Calculated properties

TiCuGe (Pnma), dilute-limit Ru incorporation
functional: DFT-r2SCAN
remark: it replaces Cu; with a chemical potential of -0.05 eV for the replaced atom
solution energy referenced to the solute's elemental chemical potential: -0.65 eV

WCoP (Pnma), dilute-limit Zn incorporation
functional: DFT-r2SCAN
remark: it replaces W; with a chemical potential of 0.0 eV for the replaced atom
solution energy referenced to the solute's elemental chemical potential: 0.72 eV

Nb (Im-3m), dilute-limit Sc incorporation
functional: DFT-r2SCAN
remark: it replaces Nb
solution energy referenced to the solute's elemental chemical potential: 0.66 eV
dissolution enthalpy under solute-saturated conditions: 0.66 eV
misfit volume ΔV: 3.8 Å³ per solute atom
binding energy Eb of the most strongly bound adjacent solute–vacancy pair: 0.56 eV

ZrFe4P2 (P4_2/mnm), dilute-limit Mo incorporation
functional: DFT-r2SCAN
remark: it replaces Fe; with a chemical potential of -0.03 eV for the replaced atom
solution energy referenced to the solute's elemental chemical potential: 0.61 eV

Ti6O (P-31c), dilute-limit Al incorporation
functional: DFT-r2SCAN
remark: it replaces Ti; with a chemical potential of -0.03 eV for the replaced atom
solution energy referenced to the solute's elemental chemical potential: -0.12 eV

perovskite SrIrO3 (Pnma), dilute Cu solute
functional: DFT-r2SCAN
remark: it replaces Ir; with a chemical potential of 0.0 eV for the replaced atom
solution energy referenced to the solute's elemental chemical potential: -0.45 eV

Mo3Al8 (C2/m), dilute-limit Mn incorporation
functional: DFT-r2SCAN
remark: it replaces Mo; with a chemical potential of -0.94 eV for the replaced atom
solution energy referenced to the solute's elemental chemical potential: -0.11 eV

orthorhombic PdSi, dilute-limit Ga incorporation
functional: DFT-r2SCAN
remark: it replaces Si; with a chemical potential of 0.0 eV for the replaced atom
solution energy referenced to the solute's elemental chemical potential: -0.46 eV